Task: estimate the the study of doping limits (r2SCAN, against HSE06's band edges) result for silicon carbide (SiC) [R-3m, rhombohedral].
Answer: p-type doping limit above the VBM -1.39 eV and n-type doping limit (E_CBM − EF) -0.82 eV

Task: estimate the the study of doping limits (r2SCAN+rVV10, against HSE06's band edges) result for zirconium nickel tin half-Heusler.
Answer: p-type doping limit above the VBM -0.47 eV and n-type doping limit (E_CBM − EF) -1.04 eV

Task: estimate the the study of doping limits (r2SCAN, against HSE06's band edges) result for InGeF7 [P-1, triclinic].
Answer: p-type doping limit above the VBM 0.97 eV

Q: What does the study of doping limits (r2SCAN, against HSE06's band edges) give for strontium zinc oxide (SrZnO2) [Pnma, orthorhombic]?
A: The p-type doping limit above the VBM is 0.34 eV and the n-type doping limit (E_CBM − EF) is 0.14 eV.